- monoclinic hafnium oxide in #14, interstitial Ti, charge -1, spin 1/2, about C1 symmetry, nucleus: Ti with 6 O at 2.05 to 2.64 Å and 3 Hf at 2.51 to 2.79 Å, part of the defect and with the most spin: DD-PBE0 on HSE06 geometries (remark: transition-metal guests' couplings missed their lab check; the orbital term is left out, and may be large) ⁴⁷Ti anisotropic hyperfine coupling b (A∥ = a + 2b) -10.6 MHz
- beta-silicon nitride, complex of substitutional Ti on the Si site and a N vacancy, charge 0, spin 1/2, on the N site with 3 Si at a mean 1.73 Å, about Cs symmetry, nucleus: Ti with 4 N at 1.91 to 2.75 Å, part of the defect and with the most spin: DD-PBE0 on HSE06 geometries (remark: transition-metal guests' couplings missed their lab check; the orbital term is left out, and may be large) ⁴⁷Ti anisotropic hyperfine coupling b (A∥ = a + 2b) -9.33 MHz
- hexagonal gallium nitride, substitutional Ti on the Ga site, charge 0, spin 1/2, about Cs symmetry, nucleus: Ti with 4 N at 1.99 to 2.04 Å, part of the defect and with the most spin: PBEsol on HSE06 geometries (remark: transition-metal guests' couplings missed their lab check; the orbital term is left out, and may be large) ⁴⁷Ti anisotropic hyperfine coupling b (A∥ = a + 2b) 10.7 MHz
- rutile (titanium dioxide), O vacancy, charge 0, spin 1, about C1 symmetry, nucleus: Ti with 6 O at 2.00 to 2.03 Å, with the most spin: PBEsol on HSE06 geometries (remark: hardly checked against measurements for such a metal; the orbital term is left out, and may be large) ⁴⁷Ti anisotropic hyperfine coupling b (A∥ = a + 2b) 3.09 MHz